When wurtzite GaN alloyed with Gd at 33.3% of the cation sites (stress-free, one Ga32Gd16N48 SQS, most favourable unconstrained ferroelectric reversal path identified in a cell of 48 f.u.) is calculated with r²SCAN+rVV10 (remark: 4f levels left out), the average volume per cation in the transition-state structure is 27.42 Å3, the transition-state c/a ratio is 1.619 and the computed VBM–CBM gap (at the transition state) is 1.78 eV. When interstitial oxygen in amorphous indium gallium zinc oxide (In:Ga:Zn = 4:1:1) (charge 0, as a peroxide ion, with O bonded to In at 2.12 Å, Ga at 2.18 Å, and O bonded to Zn at 1.97 Å, In at 2.12 Å) is calculated with r2SCAN (remark: a learned potential made the glass), the distance between the two bonded oxygen atoms is 1.460 Å, the highest harmonic frequency from a partial Hessian of the defect atoms only is 916 cm^-1 and the average Bader charge of those O atoms is -0.69 e. We ran r²SCAN+rVV10 with HSE06 band edges on a F_Se center in As1 Ge1 Se1 [Pnna] (remark: a charge may not be stable; such peaks were too low in GaN; this method missed its lab check on levels) and found that its emission peak energy for radiative hole capture in charge state 0 is 0.55 eV. We ran transition-state theory on r²SCAN+rVV10 on the reaction Hf(OiPr)4 → Hf(OiPr)3* + OiPr* (Hf(OiPr)4 = tetraisopropoxohafnium) on bare TiN(100) (1.78 nm² cell, gas at 10 Pa) (remark: this method missed its lab check on sticking probabilities; the product can fall back, so it assumes a further step that takes 1 s; with estimated vibrations) and found that its log10 of the net rate per site in s⁻¹ at 150 °C, ignoring competing reactions is -16.6, its log10 of the net rate per site in s⁻¹ at 250 °C, ignoring competing reactions is -13.6, its log10 of the net rate per site in s⁻¹ at 350 °C, ignoring competing reactions is -11.4 and its log10 of the net rate per site in s⁻¹ at 450 °C, ignoring competing reactions is -9.9. We ran r²SCAN+rVV10 on the etch step CH3F(g) → CH3 (on 1 O) + F (on 2 Hf) (CH3F breaking its C-F bond) on bare monoclinic HfO2(001) (1.06 nm² cell) (remark: not checked against measurements; the surface is metastable, as it has a lower form) and found that its E(TS) − E(adsorbed state) is 1.22 eV, its E_TS − E_separated reactants is 0.27 eV and its transition-state energy relative to the final state, E_TS − E_FS is 3.08 eV. We ran scalar-relativistic r²SCAN on an isolated pair of neutral Cr and Tl atoms (lowest electronic state found, relative to the separate atoms) (remark: not checked against measurements) and found that its pair interaction energy at an interatomic distance of 0.7 Å is 770.8 eV, its pair interaction energy at an interatomic distance of 0.8 Å is 455.2 eV and its pair interaction energy at an interatomic distance of 0.9 Å is 282.0 eV. We ran r²SCAN ΔSCF on r²SCAN+rVV10 geometries on a Zr atom (in C12H34N4Zr; bonded to 4 N, and to O of the surface) of reacted Zr(NEtMe)4 (turned into C12H34N4Zr (with H2 from the slab, on O)) on am-SiO2 with a surface OH concentration of 4.1 per nm² (areal coverage of 0.69 per square nanometer) (remark: not checked against measurements; one small patch, and a learned potential made the glass; the surface is metastable, as it has a lower form; other products may be lower; less sure for a transition metal in a compound) and found that its core-level Zr 3d5/2 binding-energy shift (relative to Zr bonded to 4 N in gaseous Zr(NEtMe)4) is 1.88 eV, its initial-state part of the Zr 3d5/2 shift (relative to Zr bonded to 4 N in gaseous Zr(NEtMe)4) is 2.27 eV and its final-state (screening) part of the Zr 3d5/2 shift (relative to Zr bonded to 4 N in gaseous Zr(NEtMe)4) is -0.39 eV. When the reaction [C4H9S]* + Mo(NMe2)4 → NMe2* + [C4H9S]Mo(NMe2)3 (Mo(NMe2)4 = tetrakis(dimethylamido)molybdenum) at a full inhibitor layer of butanethiol (bound by BuSH → C4H9S* + ½ H2; 5.9 per nm²), less one molecule per cell, on Mo (110), bare (10 Pa gas pressure, 1.54 nm² cell) is calculated with transition-state theory on r²SCAN+rVV10 (remark: not checked against measurements; from a constrained structure, not a true saddle; its electronic state is in doubt; with estimated vibrations), the log10 A (s⁻¹), reaction from the adsorbed state, 250 °C is 9.4 and the log10 of the rate constant from the adsorbed state in s⁻¹ at 250 °C is -51.2.